Calculated properties

HZO (Pc), W substituting for Hf (WHf), polar orthorhombic phase, Hf and Zr in alternate (001) planes, charge -2, spin 1, about C1 symmetry, nucleus: Hf with 7 O at 2.06 to 2.24 Å, 3.29 Å from the atom with the most spin
functional: PBEsol on HSE06 geometries
remark: hardly checked against measurements for such a metal; this charge is never the stable one; the isotropic part lacks core polarization
isotropic component of the ¹⁷⁷Hf hyperfine tensor: 4.43 MHz
¹⁷⁷Hf anisotropic hyperfine parameter b (A∥ = a + 2b): 0.46 MHz

reaction AlH(CH3)2* → Al(CH3)2* + H* on Al-terminated RuAl(100) precovered with 1.9 dmbd per nm², 1.61 nm² cell, dmbd: 2,3-dimethylbutadiene
functional: harmonic transition-state theory on RPBE//rev-vdW-DF2
remark: the program warned about an electronic state
base-10 logarithm of the per-site reverse rate constant in s⁻¹ at 300 °C and unit coverages: 7.3

amorphous InGaZnO4 (cooled at 270 K/ps), O atom (bonded to 1 In, 1 Ga and 1 Zn; 3.08 Å from the defect) at interstitial H (charge +1; as a hydroxyl; nearest metals Zn at 2.3 Å, Zn at 2.5 Å, Ga at 2.7 Å, Ga at 3.0 Å and In at 3.0 Å)
functional: HSE06 on r2SCAN geometries
remark: such values missed their lab check; a learned potential made the glass
nuclear quadrupole coupling constant C_Q of ¹⁷O: 4.57 MHz

bare a-HfO₂, surface O atom (bonded to H and 2 Hf; donating an H bond to O; 0.2 Å above the adsorbate-free surface's top heavy atom) beside reacted H2O (split into OH (on Hf) and H (on O)), coverage 0.84 per nm²
functional: PBEsol ΔSCF on r2SCAN+rVV10 geometries
remark: its lab check passed, but had no case like this; one small patch, and a learned potential made the glass; other products may be lower
O 1s binding energy (referenced to the vacuum level of the adsorbate-free surface, calibrated to one measured line): 537.03 eV
E_B(O 1s) − E_B(substrate O 1s): 1.26 eV